Calculated properties

bixbyite indium sesquioxide, N_O–N_O pair, spin-1/2 center with charge +3 and roughly C1 symmetry / PBEsol on HSE06 geometries / summed spin population Σρ(In): 0.10 electrons / summed spin population Σρ(N): 0.77 electrons / summed spin population Σρ(O): 0.13 electrons